DFT results

Q: What does r2SCAN give for Vac(Al)-mediated Mn(Al) diffusion in Al (Fm-3m) (path: the lowest for long-range travel) (remark: a rival form or path lies close; the same calculation in PBEsol missed its lab check)?
A: The volume of migration, defined as +∂Em/∂p is 5.5 Å³, the strain derivative of the migration barrier for biaxial strain in the (111) plane (tensile positive), minimum over orientations is -55 meV/%, the highest slope of migration energy vs. tensile biaxial strain in the (111) plane among hop orientations is -20 meV/%, the lower limit over orientations of the slope of hopping barrier versus tensile strain, uniaxial loading along [100] is -67 meV/% and the maximum strain derivative of the migration barrier over orientations, uniaxial stress along [100] (tensile strain positive) is 17 meV/%.

Task: estimate the RPBE result for Al migration by the vacancy mechanism in alpha-Ti (P63/mmc) (path: the lowest for long-range travel within one plane, on Ti's site, paired with a vacancy of Ti) (remark: a rival form or path lies close; the same calculation in PBEsol missed its lab check).
Answer: volume of migration, defined as +∂Em/∂p 1.7 Å³, biaxial strain sensitivity of the activation energy for migration, (001) plane, tension positive -48 meV/%, lower limit over orientations of the slope of hopping barrier versus tensile strain, uniaxial loading along [100] -58 meV/% and maximum strain derivative of the migration barrier over orientations, uniaxial stress along [100] (tensile strain positive) 73 meV/%

Task: estimate the PBEsol result for N migration by the interstitial mechanism in hcp Ru (P63/mmc) (path: the lowest for long-range travel along one line) (remark: a rival form or path lies close; this method missed its lab check).
Answer: volume of migration, defined as +∂Em/∂p 2.2 Å³, biaxial strain sensitivity of the activation energy for migration, (001) plane, tension positive -244 meV/% and strain coefficient of the migration energy under uniaxial tension along [100] -90 meV/%

Q: What does HSE06 give for Zn migration by the interstitial mechanism in HfZrO4 (Pc) (an ordered alloy, path: the lowest for long-range travel along one line, charge +2) (remark: a rival form or path lies close; not checked against measurements)?
A: The volume of migration, defined as +∂Em/∂p is 0.4 Å³, the biaxial strain sensitivity of the activation energy for migration, (001) plane, tension positive is -19 meV/% and the strain coefficient of the migration energy under uniaxial tension along [100] is -25 meV/%.

Q: What does HSE06 give for interstitial Hf (Hf(i)) diffusion in C (Fd-3m) (path: the lowest for long-range travel, charge 0) (remark: a rival form or path lies close; the same calculation in r2SCAN missed its lab check)?
A: The volume of migration, defined as +∂Em/∂p is 1.5 Å³, the strain derivative of the migration barrier for biaxial strain in the (001) plane (tensile positive), minimum over orientations is -106 meV/%, the highest slope of migration energy vs. tensile biaxial strain in the (001) plane among hop orientations is -22 meV/%, the lower limit over orientations of the slope of hopping barrier versus tensile strain, uniaxial loading along [110] is -483 meV/% and the maximum strain derivative of the migration barrier over orientations, uniaxial stress along [110] (tensile strain positive) is 462 meV/%.

Task: estimate the HSE06 result for interstitial P (P(i)) diffusion in 4H-SiC (P63mc) (path: the lowest for long-range travel within one plane, charge +3) (remark: a rival form or path lies close; not checked against measurements).
Answer: volume of migration, defined as +∂Em/∂p -11.3 Å³, biaxial strain sensitivity of the activation energy for migration, (001) plane, tension positive 280 meV/%, lower limit over orientations of the slope of hopping barrier versus tensile strain, uniaxial loading along [100] 89 meV/% and maximum strain derivative of the migration barrier over orientations, uniaxial stress along [100] (tensile strain positive) 150 meV/%

Q: What does r2SCAN give for Vac(O)-mediated S(O) diffusion in HfO2 (Pca21) (path: the lowest for long-range travel along one line, charge +2) (remark: a rival form or path lies close; not checked against measurements)?
A: The volume of migration, defined as +∂Em/∂p is 5.0 Å³, the biaxial strain sensitivity of the activation energy for migration, (001) plane, tension positive is -199 meV/% and the strain coefficient of the migration energy under uniaxial tension along [100] is -93 meV/%.

Q: What does PBEsol give for Vac(Ni)-mediated Ge(Ni) diffusion in MnP-type NiSi (Pnma) (path: the lowest for long-range travel along one line) (remark: a rival form or path lies close; not checked against measurements)?
A: The volume of migration, defined as +∂Em/∂p is 7.6 Å³, the biaxial strain sensitivity of the activation energy for migration, (001) plane, tension positive is -63 meV/% and the strain coefficient of the migration energy under uniaxial tension along [100] is -39 meV/%.

Q: What does HSE06 give for Vac(O)-mediated N(O) diffusion in monoclinic ZrO2 (P21/c) (path: the lowest for long-range travel along one line, charge -1) (remark: a rival form or path lies close; not checked against measurements)?
A: The volume of migration, defined as +∂Em/∂p is -2.0 Å³, the biaxial strain sensitivity of the activation energy for migration, (001) plane, tension positive is -2 meV/% and the strain coefficient of the migration energy under uniaxial tension along [100] is 20 meV/%.

Q: What does r2SCAN give for Vac(Y)-mediated Ti(Y) diffusion in C-type Y2O3 (path: the lowest for long-range travel, charge -2) (remark: a rival form or path lies close; not checked against measurements)?
A: The volume of migration, defined as +∂Em/∂p is 5.0 Å³, the strain derivative of the migration barrier for biaxial strain in the (001) plane (tensile positive), minimum over orientations is -241 meV/%, the highest slope of migration energy vs. tensile biaxial strain in the (001) plane among hop orientations is 122 meV/%, the lower limit over orientations of the slope of hopping barrier versus tensile strain, uniaxial loading along [110] is -161 meV/% and the maximum strain derivative of the migration barrier over orientations, uniaxial stress along [110] (tensile strain positive) is 61 meV/%.

Task: estimate the r2SCAN result for interstitial O (O(i)) diffusion in Ag (Fm-3m) (path: the lowest for long-range travel) (remark: a doubtful electronic state; the same calculation in PBEsol missed its lab check).
Answer: volume of migration, defined as +∂Em/∂p 2.8 Å³, strain derivative of the migration barrier for biaxial strain in the (111) plane (tensile positive), minimum over orientations -121 meV/%, highest slope of migration energy vs. tensile biaxial strain in the (111) plane among hop orientations 14 meV/% and strain coefficient of the migration energy under uniaxial tension along [100] -3 meV/%

Q: What does r2SCAN give for interstitial As (As(i)) diffusion in diamond-cubic Ge (Fd-3m) (path: the lowest for long-range travel, charge +1) (remark: a rival form or path lies close; this method missed its lab check)?
A: The volume of migration, defined as +∂Em/∂p is -3.0 Å³, the strain derivative of the migration barrier for biaxial strain in the (001) plane (tensile positive), minimum over orientations is -27 meV/%, the highest slope of migration energy vs. tensile biaxial strain in the (001) plane among hop orientations is 79 meV/%, the lower limit over orientations of the slope of hopping barrier versus tensile strain, uniaxial loading along [110] is -63 meV/% and the maximum strain derivative of the migration barrier over orientations, uniaxial stress along [110] (tensile strain positive) is 63 meV/%.

Task: estimate the PBEsol result for interstitial H (H(i)) diffusion in zinc-blende InP (F-43m) (path: the lowest for long-range travel, charge +1) (remark: the same calculation in r2SCAN missed its lab check).
Answer: volume of migration, defined as +∂Em/∂p -9.4 Å³, strain derivative of the migration barrier for biaxial strain in the (001) plane (tensile positive), minimum over orientations 14 meV/%, highest slope of migration energy vs. tensile biaxial strain in the (001) plane among hop orientations 75 meV/%, lower limit over orientations of the slope of hopping barrier versus tensile strain, uniaxial loading along [110] 2 meV/% and maximum strain derivative of the migration barrier over orientations, uniaxial stress along [110] (tensile strain positive) 72 meV/%

Task: estimate the HSE06 result for Vac(Ga)-mediated Ge(Ga) diffusion in wurtzite GaN (P63mc) (path: the lowest for long-range travel within one plane, charge -2) (remark: a rival form or path lies close; not checked against measurements).
Answer: volume of migration, defined as +∂Em/∂p -4.4 Å³, biaxial strain sensitivity of the activation energy for migration, (001) plane, tension positive 89 meV/%, lower limit over orientations of the slope of hopping barrier versus tensile strain, uniaxial loading along [100] -24 meV/% and maximum strain derivative of the migration barrier over orientations, uniaxial stress along [100] (tensile strain positive) 139 meV/%

Q: What does HSE06 give for Ca migration by the vacancy mechanism in wurtzite ZnO (P63mc) (path: the lowest for long-range travel within one plane, on Zn's site, paired with a vacancy of Zn, charge -2) (remark: a rival form or path lies close; not checked against measurements)?
A: The volume of migration, defined as +∂Em/∂p is 2.2 Å³, the biaxial strain sensitivity of the activation energy for migration, (001) plane, tension positive is 95 meV/%, the lower limit over orientations of the slope of hopping barrier versus tensile strain, uniaxial loading along [100] is 21 meV/% and the maximum strain derivative of the migration barrier over orientations, uniaxial stress along [100] (tensile strain positive) is 36 meV/%.

Task: estimate the r2SCAN result for N migration by the vacancy mechanism in diamond cubic Si (Fd-3m) (path: the lowest for long-range travel, on Si's site, paired with a vacancy of Si, charge 0) (remark: this method missed its lab check).
Answer: volume of migration, defined as +∂Em/∂p 13.0 Å³, strain derivative of the migration barrier for biaxial strain in the (001) plane (tensile positive), minimum over orientations -129 meV/%, highest slope of migration energy vs. tensile biaxial strain in the (001) plane among hop orientations -81 meV/%, lower limit over orientations of the slope of hopping barrier versus tensile strain, uniaxial loading along [110] -199 meV/% and maximum strain derivative of the migration barrier over orientations, uniaxial stress along [110] (tensile strain positive) 123 meV/%

Task: estimate the r2SCAN result for Vac(Nb)-mediated Al(Nb) diffusion in bcc Nb (path: the lowest for long-range travel) (remark: a rival form or path lies close; an unconfirmed saddle; the same calculation in PBEsol missed its lab check).
Answer: volume of migration, defined as +∂Em/∂p 1.5 Å³, strain derivative of the migration barrier for biaxial strain in the (110) plane (tensile positive), minimum over orientations -65 meV/%, highest slope of migration energy vs. tensile biaxial strain in the (110) plane among hop orientations 50 meV/% and strain coefficient of the migration energy under uniaxial tension along [100] -5 meV/%

Q: What does HSE06 give for interstitial Ca (Ca(i)) diffusion in ZnGaInO4 (P2/m) (with its cations ordered, path: the lowest for long-range travel along one line, charge +2) (remark: a rival form or path lies close; not checked against measurements)?
A: The volume of migration, defined as +∂Em/∂p is 0.3 Å³, the biaxial strain sensitivity of the activation energy for migration, (001) plane, tension positive is -20 meV/% and the strain coefficient of the migration energy under uniaxial tension along [100] is 3 meV/%.

Task: estimate the PBEsol result for Ge migration by the vacancy mechanism in Mo (Im-3m) (path: the lowest for long-range travel, on Mo's site, paired with a vacancy of Mo) (remark: this method missed its lab check).
Answer: volume of migration, defined as +∂Em/∂p -0.3 Å³, strain derivative of the migration barrier for biaxial strain in the (110) plane (tensile positive), minimum over orientations -48 meV/%, highest slope of migration energy vs. tensile biaxial strain in the (110) plane among hop orientations 53 meV/%, lower limit over orientations of the slope of hopping barrier versus tensile strain, uniaxial loading along [100] -18 meV/% and maximum strain derivative of the migration barrier over orientations, uniaxial stress along [100] (tensile strain positive) 12 meV/%

Q: What does PBEsol give for interstitial K (K(i)) diffusion in zinc-blende SiGe (an ordered alloy, path: the lowest for long-range travel, charge +1) (remark: a rival form or path lies close; not checked against measurements)?
A: The volume of migration, defined as +∂Em/∂p is 3.2 Å³, the biaxial strain sensitivity of the activation energy for migration, (001) plane, tension positive is -20 meV/%, the lower limit over orientations of the slope of hopping barrier versus tensile strain, uniaxial loading along [110] is -73 meV/% and the maximum strain derivative of the migration barrier over orientations, uniaxial stress along [110] (tensile strain positive) is 54 meV/%.

Q: What does r2SCAN give for Vac(As)-mediated P(As) diffusion in ZB GaAs (path: the lowest for long-range travel, charge -1) (remark: this method missed its lab check)?
A: The volume of migration, defined as +∂Em/∂p is 10.1 Å³, the strain derivative of the migration barrier for biaxial strain in the (001) plane (tensile positive), minimum over orientations is -167 meV/%, the highest slope of migration energy vs. tensile biaxial strain in the (001) plane among hop orientations is 101 meV/%, the lower limit over orientations of the slope of hopping barrier versus tensile strain, uniaxial loading along [110] is -117 meV/% and the maximum strain derivative of the migration barrier over orientations, uniaxial stress along [110] (tensile strain positive) is 105 meV/%.

Task: estimate the r2SCAN result for O migration by the vacancy mechanism in rock-salt ZrN (Fm-3m) (path: the lowest for long-range travel, on N's site, paired with a vacancy of N) (remark: a rival form or path lies close; not checked against measurements).
Answer: volume of migration, defined as +∂Em/∂p 7.3 Å³, strain derivative of the migration barrier for biaxial strain in the (001) plane (tensile positive), minimum over orientations -302 meV/%, highest slope of migration energy vs. tensile biaxial strain in the (001) plane among hop orientations -128 meV/%, lower limit over orientations of the slope of hopping barrier versus tensile strain, uniaxial loading along [100] -127 meV/% and maximum strain derivative of the migration barrier over orientations, uniaxial stress along [100] (tensile strain positive) 17 meV/%

Task: estimate the RPBE result for Vac(C)-mediated N(C) diffusion in rock-salt TiC (Fm-3m) (path: the lowest for long-range travel) (remark: a rival form or path lies close; not checked against measurements).
Answer: volume of migration, defined as +∂Em/∂p 8.6 Å³, strain derivative of the migration barrier for biaxial strain in the (001) plane (tensile positive), minimum over orientations -293 meV/%, highest slope of migration energy vs. tensile biaxial strain in the (001) plane among hop orientations -144 meV/%, lower limit over orientations of the slope of hopping barrier versus tensile strain, uniaxial loading along [100] -117 meV/% and maximum strain derivative of the migration barrier over orientations, uniaxial stress along [100] (tensile strain positive) 2 meV/%

Q: What does PBEsol give for Ga migration by the vacancy mechanism in MgO (Fm-3m) (path: the lowest for long-range travel, on Mg's site, paired with a vacancy of Mg, charge -1) (remark: a rival form or path lies close; not checked against measurements)?
A: The volume of migration, defined as +∂Em/∂p is 4.0 Å³, the strain derivative of the migration barrier for biaxial strain in the (001) plane (tensile positive), minimum over orientations is -116 meV/%, the highest slope of migration energy vs. tensile biaxial strain in the (001) plane among hop orientations is -21 meV/%, the lower limit over orientations of the slope of hopping barrier versus tensile strain, uniaxial loading along [110] is -140 meV/% and the maximum strain derivative of the migration barrier over orientations, uniaxial stress along [110] (tensile strain positive) is 31 meV/%.

Q: What does HSE06 give for interstitial As (As(i)) diffusion in theta-Al2O3 (path: the lowest for long-range travel along one line, charge -1) (remark: a rival form or path lies close; not checked against measurements)?
A: The volume of migration, defined as +∂Em/∂p is -4.4 Å³, the biaxial strain sensitivity of the activation energy for migration, (001) plane, tension positive is 197 meV/% and the strain coefficient of the migration energy under uniaxial tension along [100] is 47 meV/%.

Task: estimate the r2SCAN result for Mg migration by the vacancy mechanism in fcc Ir (Fm-3m) (path: the lowest for long-range travel, on Ir's site, paired with a vacancy of Ir) (remark: the same calculation in PBEsol missed its lab check).
Answer: volume of migration, defined as +∂Em/∂p 3.4 Å³, strain derivative of the migration barrier for biaxial strain in the (111) plane (tensile positive), minimum over orientations -160 meV/%, highest slope of migration energy vs. tensile biaxial strain in the (111) plane among hop orientations -81 meV/%, lower limit over orientations of the slope of hopping barrier versus tensile strain, uniaxial loading along [100] -194 meV/% and maximum strain derivative of the migration barrier over orientations, uniaxial stress along [100] (tensile strain positive) 63 meV/%